clean Mo(110), MoCl5 adsorbed on a full inhibitor layer of trimethoxy(phenyl)silane (bound by SiPh(OMe)3 → SiC9H13O3* + ½ H2; 1.3 per nm²), less one molecule per cell,, supercell area of 1.54 nm² by rev-vdW-DF2//r2SCAN+rVV10 (remark: not checked against measurements; a better pose may have been missed; the adsorbed precursor is ionized, so this holds only at about one per cell) → adsorption energy for molecular (undissociated) adsorption, negative if favorable -1.00 eV
α-quartz SiO₂ (space group P3₂21, No. 154), P–As complex (P_Si–As_Si), charge +1, spin 1/2, about C1 symmetry, nucleus: Si with 4 O at 1.60 to 1.64 Å, 3.19 Å from the atom with the most spin by DD-PBE0 on HSE06 geometries (remark: this charge is never the stable one) → net spin within the atom's Voronoi cell 0.006 electrons
InGaZnO₄ (amorphous, quench rate = 3 K/ps), O atom (bonded to 1 In, 1 Ga and 1 Zn at 1.84 to 2.19 Å), non-defective cell, melt-quench realization 1 by HSE06 on r2SCAN geometries (remark: such values missed their lab check; a learned potential made the glass) → ¹⁷O C_Q -2.57 MHz
reaction Ru(Me-amd)2(CO)2* → Ru(CH3NC(CH3)NCH2)(Me-amd)(CO)2* + H* on Ru(10-15), Me-amd: N,N'-dimethylacetamidinate by rev-vdW-DF2 (remark: this method missed its lab check; DFT didn't follow the whole path) → activation barrier relative to the adsorbed reactant 0.73 eV, transition-state energy relative to the gas-phase reactant -4.94 eV
monoclinic HfO2 (space group P21/c), Mn migration by the interstitial mechanism, path: the lowest for long-range travel within one plane, charge +3 by DFT-PBEsol (remark: a rival form or path lies close; not checked against measurements) → ΔVm (> 0 if the migration barrier rises under compression) 16.9 Å^3
Cl at the Σ9 (114)[1-10] symmetric tilt grain boundary in fcc Cu, 0.92 solute atoms per nm² by DFT (r2SCAN) (remark: this method missed its lab check; a lower structure may exist) → segregation energy at the most favorable segregation site, referenced to the lowest-energy bulk Cu site (negative means segregation is favorable) -0.56 eV
amorphous Si3N4 with 4.3 NH2 and 4.3 NH per nm², reaction N-H* + HfCp(NMe2)3 → N-Hf(C5H5)(NMe2)2* + HNMe2 (HfCp(NMe2)3 = (cyclopentadienyl)tris(dimethylamido)hafnium) at a full inhibitor layer of CF3COOH (bound by CF3COOH + NH2* → C2O2F3* + NH3; 3.4 per nm²), 1.16 nm² cell, gas at 10 Pa by transition-state theory on rev-vdW-DF2//r2SCAN+rVV10 (remark: not checked against measurements; from a constrained structure, not a true saddle; its edge-sharing tetrahedra may be unusually reactive; one patch of a glass that a learned potential made; the slab has a lower form; with estimated vibrations) → Arrhenius activation energy at 250 °C, relative to the adsorbed state 2.69 eV, common logarithm of the forward reaction rate coefficient (per second, from the adsorbed state) at 250 °C -14.9, lg of the reactive collision probability at the surface at 250 °C -29.5
gas-phase dissociation BMe2(CH2tBu) → BMe(CH2tBu) + CH3 by ωB97M-V//ωB97X-D3(BJ) (remark: not checked against measurements) → BDE(0 K) 4.38 eV
OH-terminated amorphous Al₂O₃ (7.2 OH nm⁻²), reaction [C5H7O2]* + HfCl4 → Cl* + [C5H7O2]HfCl3* at a full inhibitor layer of acetylacetone (enol) (bound by Hacac + OH* → C5H7O2* + H2O; 3.6 per nm²), in-plane cell area 1.11 nm², pressure of the gas 10 Pa by transition-state theory on r2SCAN+rVV10 (remark: not checked against measurements; an unconfirmed saddle; one patch of a glass that a learned potential made; the slab has a lower form; with estimated vibrations) → Arrhenius activation energy at 250 °C, relative to the adsorbed state 1.40 eV, log₁₀ of the Arrhenius prefactor for the surface reaction starting from the adsorbed state, in s⁻¹, at 250 °C 13.1, common logarithm of the forward reaction rate coefficient (per second, from the adsorbed state) at 250 °C -0.4, lg of the reactive collision probability at the surface at 250 °C -2.8
a shorted capacitor of wurtzite ZnO (0001) between N-ended TaN(111) electrodes, 8 cation planes thick, rock-salt TaN strained to fit the film, abrupt single-domain model by PBEsol with a finer k-mesh on r2SCAN+rVV10 geometries (remark: the same calculation in HSE06 missed its lab check; an electrode reconstructed; sensitive to the k-mesh; carriers spilled into the film in r2SCAN+rVV10, so barriers and fields reflect a pinned band edge, not the interface) → electron barrier height for polarization directed away from the interface -0.83 eV, electron barrier height for polarization directed toward the interface -0.24 eV, Φp (P pointing away from the interface) 1.54 eV, hole barrier height for polarization directed toward the interface 0.95 eV
gallium zinc oxide (amorphous, 5 Ga per 1 Zn), Ga atom (bonded to 5 O at 1.79 to 2.22 Å), non-defective cell, melt-quench realization 1 by r2SCAN with semicore states (remark: such values missed their lab check; a learned potential made the glass; the sign means little, as η is near 1) → ⁷¹Ga NMR quadrupolar coupling parameter C_Q -25.8 MHz
gas-phase dissociative electron attachment e⁻ + BH(OMe) → BH⁻ + OCH3 by ωB97M-V//ωB97X-D3(BJ) (remark: not checked against measurements) → thermodynamic threshold (T = 0 K) 4.86 eV